Calculated properties

Q: What does HSE06 give for NaLaBe4N4 (I422, No. 97)?
A: The calculated band-gap energy is 2.9 eV.

Q: What does HSE06+D3 give for HgCl2 (P-3m1, No. 164)?
A: The calculated band-gap energy is 3.3 eV.
In the lab, HgCl2 (Pnma) shows a band gap of 4.4 eV.

Q: What does PBEsol give for Ca3Cu4Ge4 (Immm, No. 71)?
A: The calculated band-gap energy is 0.0 eV.

Task: estimate the HSE06 result for stibnite-type BiSbSe3.
Answer: calculated band-gap energy 1.4 eV

Task: estimate the HSE06 result for BaAuAs (P6_3/mmc, No. 194).
Answer: calculated band-gap energy 0.0 eV

Task: estimate the HSE06 result for InTiSBr5 (P2/m, No. 10).
Answer: calculated band-gap energy 2.6 eV

Q: What does HSE06 give for Pb(AsF6)F3 (C2/c)?
A: The calculated band-gap energy is 2.4 eV.

Task: estimate the HSE06 result for K6CuBiO2 (Cmmm, No. 65).
Answer: calculated band-gap energy 1.2 eV